reaction Co(Cp)* → Co(cyclo[CCHCHCHCH])* + H* on Co/Si-terminated CoSi2(110) | optB88-vdW//rev-vdW-DF2 (remark: the same calculation in rev-vdW-DF2 missed its lab check) | forward activation barrier from the adsorbed reactant 1.00 eV
the reaction COH* → OH* + C* on Rh(100) | rev-vdW-DF2 (remark: this method missed its lab check) | forward activation barrier from the adsorbed reactant 1.14 eV
H loss from adsorbed CH2CHCH2 to give CH2CHCH* and H* on Al/Ir-terminated IrAl(110) with 3.9 atoms/nm² of predeposited Al, 1.02 nm² cell | rev-vdW-DF2 (remark: this method missed its lab check on clean surfaces' barriers; the barrier may be too high, as the path starts above the reactants' lowest state) | forward activation barrier from the adsorbed reactant 1.08 eV | reverse activation energy relative to the separately adsorbed products 1.30 eV | change in transition-state energy from the clean surface, with both energies relative to the gas -0.19 eV
the reaction SiH3N(CH3)2* → SiH2N(CH3)2* + H* on Si-terminated NbSi2(10-12) precovered with 6.5 Br per nm², 1.53 nm² cell | rev-vdW-DF2 (remark: this method missed its lab check on clean surfaces' barriers; the surface itself rearranges; the layer rearranges into a higher form than its reference, and a lower one may exist; getting through the layer probably has a higher barrier) | forward activation barrier from the adsorbed reactant 0.44 eV | ETS relative to the gas-phase reactant 0.03 eV
reaction Ir(MeCp)* → Ir(cyclo[C(CH2)CHCHCHCH])* + H* on Ir(100) | rev-vdW-DF2 (remark: this method missed its lab check; the barrier may be too low, as DFT didn't follow the whole path) | forward activation barrier from the adsorbed reactant 0.58 eV
dissociation of adsorbed COOH into adsorbed CO2 and H on CO-precovered Ru(10-15) (8.9 CO per nm²), 1.35 nm² cell | r2SCAN+rVV10//rev-vdW-DF2 (remark: the same calculation in rev-vdW-DF2 missed its lab check on clean surfaces' barriers; the layer rearranges into a higher form than its reference, and a lower one may exist; the search may have missed a lower arrangement of the layer) | forward activation barrier from the adsorbed reactant 0.88 eV | reverse activation energy relative to the separately adsorbed products 1.11 eV | change in transition-state energy from the clean surface, with both energies relative to the gas 0.62 eV
the reaction SiHCl3* → SiCl3* + H* on Si-terminated tetragonal MoSi2(112) precovered with 2.4 (CH3)3CN per nm², 1.65 nm² cell | optB88-vdW//rev-vdW-DF2 (remark: the same calculation in rev-vdW-DF2 missed its lab check on clean surfaces' barriers; the barrier may be too low, as DFT didn't follow the whole path) | forward activation barrier from the adsorbed reactant 0.60 eV | ETS relative to the gas-phase reactant 0.09 eV
elementary step SiH3N(CH3)2* → SiH2N(CH3)2* + H* on the Cl-precovered (6.3 per nm²) Si-terminated PtSi(011) surface, axes b < a < c, 1.58 nm² cell | RPBE//rev-vdW-DF2 (remark: the reactant is unbound in this method, so this means little) | forward activation barrier from the adsorbed reactant 2.20 eV